First-principles data

## surface reaction CpAl(CH₃CH(CH₂)CH₃)2(ads) → CpAl(CH₃CH(CH₂)CH₃)(ads) + CH₃CH(CH₂)CH₃(ads) on Al/Co-terminated CoAl(110)
RPBE//rev-vdW-DF2 results
intrinsic activation energy of the surface step, from the adsorbed reactant: 0.37 eV
apparent activation barrier, referenced to the gas-phase reactant: -0.02 eV

## amorphous InGaZnO4 with 6.9 OH per nm², reaction [C6H6N]* + MoO2Cl2 → Cl* + [C6H6N]MoO2Cl at a full inhibitor layer of aniline (bound by aniline + OH* → C6H6N* + H2O; 4.3 per nm²), 1.16 nm² cell
optB88-vdW//r²SCAN+rVV10 results
remark: not checked against measurements; one patch of a glass that a learned potential made; the slab has a lower form
reaction energy from the separated reactants to the adsorbed products: -1.03 eV
ΔEr for non-interacting reactants going to non-interacting products: 0.01 eV

## transition state for MoCl₅ + Si(OH)(NH₂)₃ → Mo(OSi(NH₂)₃)Cl₄ + HCl in the gas phase, doublet path; second reactant: a molecular model of a silanol on nitride; surface modeled: silicon nitride
ωB97X-D3(BJ) results
forming H–Cl bond length: 1.49 Å
Mayer bond order of the forming H-Cl bond: 0.58

## amorphous multicomponent oxide with In, Ga and Zn cations in a mole ratio of 2:1:1, O atom (bonded to 2 In and 2 Zn; 3.80 Å from the defect) at an O vacancy (charge +2; the missing O was bonded to 2 Ga and 1 Zn; nearest metals Zn at 2.0 Å, Ga at 2.2 Å, Ga at 2.3 Å, Ga at 2.5 Å and Ga at 3.3 Å)
r2SCAN meta-GGA results
remark: not checked against measurements; a learned potential made the glass; without the cell's charged background, about 0.2 eV higher per unit of positive charge; with the core hole its sign may differ
initial-state O 1s core-level binding energy shift relative to the O average in the defect-free film: 0.22 eV
initial-state oxygen 1s core-electron binding energy minus that of the same atom without the defect: 0.00 eV

## wurtzite-type AlN with scandium substituted on 50% of the cation sites, (0001)-oriented film at 0% epitaxial strain, biaxial, one Al₂₄Sc₂₄N₄₈ special quasirandom structure, uniform switching through the hexagonal layered (h-BN-type) phase
r²SCAN+rVV10 results
remark: this method missed its lab check; real films switch at far lower fields
ideal coercive field from the steepest point of the switching energy profile, forward: 10.2 MV/cm
intrinsic Ec from the steepest slope of the path (backward): 9.8 MV/cm

## zinc blende Al0.67Sc0.33N with B on 4.17% of the cation sites, stress-free, one quasi-random Al30Sc16B2N48 cell
HSE06 on r²SCAN+rVV10 geometries results
remark: this method missed its lab check
computed band-gap energy (counting any defect levels): 3.9 eV

## vapor-phase conversion of In(CH₃)₃ and Al(CH₃)₂Cl into In(CH₃)₂Cl and Al(CH₃)₃ by exchange of ligands
CCSD(T)//ωB97X-D3(BJ) results
remark: not checked against measurements
ΔHr(T = 298 K): 13.8 kJ mol⁻¹

## a free-standing (111) film of 5 cation layers cut from polar orthorhombic (Pca21) ZrO2, polar axis c, with 1 H2O taken up on each face and 1 × (H⁺ taken off on the positive face and H⁺ added on the negative face) per 46 Å² cell
one-shot HSE06 on r²SCAN+rVV10 orbitals and geometries results
remark: not checked against measurements; sensitive to the arrangement of H; the k-mesh can miss a band edge
ionization energy (IE) of the surface toward which the polarization points: 7.29 eV
IP on the negative side of the polarization: 7.26 eV
EA (positive polar face): 1.97 eV
electron affinity of the negative polar surface: 1.95 eV
computed band-gap energy (counting any surface states): 5.3 eV